DFT results

Formula  Space group  Case  Theory  Remark  Result
In2Sb4Se4Te5  -  germanium atom occupying an antimony lattice site (site 2 of 4) in a sheet, 1 in 8  HSE06 hybrid DFT  -  calculated E_LUMO − E_HOMO 0.000 eV
In6P2As3Sb  P1  neutral In vacancy (site 6 of 6), 24-atom cell  HSE06 hybrid DFT  -  calculated E_LUMO − E_HOMO 0.000 eV
BaPbF6  R-3m  neutral F vacancy, 24-atom cell  HISS  -  calculated E_LUMO − E_HOMO 2.033 eV; net spin magnetisation per cell 1 μ_B; largest single-site spin moment (m_max) 0.208 μ_B
Ti4PdS8  F-43m, No. 216  -  HSE06 hybrid DFT  -  calculated E_LUMO − E_HOMO 0.000 eV
Si2CN4  Pc, No. 7  vanadium atom occupying a silicon lattice site, 1 in 8  TASK  -  calculated E_LUMO − E_HOMO 0.622 eV
In8As7Sb  P-4m2  -  r2SCAN+D3(BJ)-ATM  -  calculated E_LUMO − E_HOMO 0.000 eV
In3PAsSb  Pmm2, No. 25  neutral arsenic on the phosphorus site (site 2 of 2), 24-atom cell  DFT (PBEsol)  -  calculated E_LUMO − E_HOMO 0.000 eV
Cu2CdSnSeTe3  Cm, No. 8  -  HSE06 hybrid DFT  -  calculated E_LUMO − E_HOMO 0.659 eV
Ga3AlAs2Sb2  P1, No. 1  -  HSE12s  -  calculated E_LUMO − E_HOMO 0.145 eV
lenaite (silver iron disulfide)  -  neutral sulfur on the silver site, 40-atom cell  DFT (PBEsol)  -  calculated E_LUMO − E_HOMO 0.000 eV
monoclinic lanthanum orthovanadate  -  arsenic atom occupying an oxygen lattice site (site 1 of 4), 1 in 16  DFT (PBEsol)  -  calculated E_LUMO − E_HOMO 0.448 eV
1T-platinum(IV) sulfide  -  iron atom occupying a platinum lattice site, 1 in 9  vdW-DF-cx  doubtful: the moment doesn't fit the electron count, so bands are partly filled on this k-mesh  calculated E_LUMO − E_HOMO 0.000 eV
ordered Hg0.25Zn0.75Se  P3m1, No. 156  silver atom occupying a mercury lattice site, 1 in 4  HSE06 hybrid DFT  -  calculated E_LUMO − E_HOMO 0.000 eV
tetragonal indium(II) telluride  -  silicon atom occupying an indium lattice site (4-fold site), 6.25% Si  DFT-LDA  -  calculated E_LUMO − E_HOMO 0.000 eV
InGa2AlAs4  Pmm2  Cd substituting for In, 1 in 4  DD-RSH-CAM  -  calculated E_LUMO − E_HOMO 0.000 eV
In7NP3As3  Imm2, No. 44  neutral indium-site vacancy (site 6 of 7), 28-atom cell  HSE06 hybrid DFT  doubtful: the moment doesn't fit the electron count, so bands are partly filled on this k-mesh  calculated E_LUMO − E_HOMO 0.000 eV; net spin magnetisation per cell 2 μ_B; largest single-site spin moment (m_max) 0.616 μ_B
L12 Pd3Sn  Pm-3m, No. 221  rhodium atom occupying a palladium lattice site, 1 in 24  SOGGA  -  calculated E_LUMO − E_HOMO 0.000 eV
GaAl4B3N8  Cm  neutral N vacancy (site 3 of 8), 32-atom cell  CAM-B3LYP  -  calculated E_LUMO − E_HOMO 4.168 eV; net spin magnetisation per cell 1 μ_B; largest single-site spin moment (m_max) 0.064 μ_B
Y3AlC  Pm-3m  -  HSE06 hybrid DFT  -  calculated E_LUMO − E_HOMO 0.000 eV
NaAgF4  I4/mcm, No. 140  neutral sodium on the silver site, 24-atom cell  DFT-LDA  doubtful: the cell, or its vacuum, may be too small for this result  calculated E_LUMO − E_HOMO 0.000 eV
rock-salt SrO  Fm-3m  V substituting for Sr, 1 in 16  B1WC  -  calculated E_LUMO − E_HOMO 2.278 eV; net spin magnetisation per cell 3 μ_B; largest single-site spin moment (m_max) 2.582 μ_B
Mg5VO6  C2/m, No. 12  neutral magnesium-site vacancy (site 1 of 3), 36-atom cell  DSH  -  calculated E_LUMO − E_HOMO 0.717 eV; net spin magnetisation per cell 7 μ_B; largest single-site spin moment (m_max) 2.070 μ_B
Mg2GaSbN4  Pmn21, No. 31  mercury atom occupying a gallium lattice site, 1 in 4  RS-DDH  -  calculated E_LUMO − E_HOMO 1.273 eV; net spin magnetisation per cell 1 μ_B; largest single-site spin moment (m_max) 0.423 μ_B
NiTcBr6  P-31m, No. 162  neutral native bromine interstitial, 24-atom cell  MS-B86bl  doubtful: the run may have ended in a false, metastable or unconverged electronic or spin state  calculated E_LUMO − E_HOMO 0.156 eV
In3Ga3AlAs7  P1, No. 1  neutral arsenic-site vacancy (site 4 of 7), 28-atom cell  HSE06 hybrid DFT  -  calculated E_LUMO − E_HOMO 0.000 eV
CsAgPbF6  P312, No. 149  gallium atom occupying a lead lattice site, 25% Ga  DD-r2SCANH  -  calculated E_LUMO − E_HOMO 2.137 eV; net spin magnetisation per cell 1 μ_B; largest single-site spin moment (m_max) 0.728 μ_B
ordered inverse spinel dimagnesium titanate  -  iron atom occupying a titanium lattice site, 1 in 4  HSE06 hybrid DFT  -  calculated E_LUMO − E_HOMO 3.202 eV; net spin magnetisation per cell 2 μ_B; largest single-site spin moment (m_max) 2.028 μ_B
KNaMg2P2  P4mm  Te substituting for P (site 2 of 2), 1 in 8  HSE06 hybrid DFT  -  calculated E_LUMO − E_HOMO 0.000 eV
Ag2HgSiS2Se2  C2  Sb substituting for Se, 1 in 8  r2SCAN+D3(BJ)  -  calculated E_LUMO − E_HOMO 0.000 eV
In3NP2  P3m1, No. 156  neutral indium-site vacancy (next to 1 N), under +0.8% of biaxial strain in the (0001) plane ({111} on the underlying cubic axes), 24-atom cell  PBEsol+D3(BJ)  -  calculated E_LUMO − E_HOMO 0.000 eV
Sb4Te3  C2/m  Mo substituting for Sb (site 4 of 4), 1 in 24  HSE06 hybrid DFT  -  calculated E_LUMO − E_HOMO 0.051 eV; net spin magnetisation per cell 3 μ_B; largest single-site spin moment (m_max) 2.497 μ_B
PbRu2O6  P-31m, No. 162  neutral krypton interstitial, 27-atom cell  r2SCAN meta-GGA  -  calculated E_LUMO − E_HOMO 0.000 eV